Computed values

Crystal, Symmetry, System, Method, Remark, Result
GaIn2Se3, -, "sheet, uniaxially strained by -1% along a shortest lattice vector", WC, -, electron effective mass m* 0.17 m₀
NbHfAs4, "Cm, #8", -, PET-OMat-S (machine-learned potential), without LO-TO splitting, ω_max(Γ) 243 cm^-1
MnCrSeTe, "P3m1, #156", -, LDA, doubtful: it includes the strain energy of another functional's geometry, formation energy per atom 0.16 eV/atom
Li5In3O4, "Cm, #8", -, GGA-PBEsol, -, V/N 13.9 Å3/atom
SnSi3C2Ge2, "Pmm2, #25", "biaxial ε_∥ = +0.8%, (001) plane", MACE-MPA-0 (machine-learned potential), doubtful: it relaxed to a cell whose proportions differ from the given one's by over 8%, strain energy 0.698 meV atom⁻¹; average of the two in-plane principal stresses (tension taken as positive) 0.841 GPa
Cs2HgSe, Fm-3m, on the lattice of Cs2HgTe, PET-OMAD-S+D3(BJ) (machine-learned potential), -, K_0 11 GPa
PtNi, "Pm-3m, #221", -, PET-OMat-S (machine-learned potential), doubtful: the cell is unstable against strain in DFT, elastic stiffness constant C11 157.0 GPa; elastic stiffness constant C12 238.7 GPa; elastic stiffness constant C44 138.8 GPa
tin monosulfide, -, sheet, GGA-PBEsol, -, EA 3.17 eV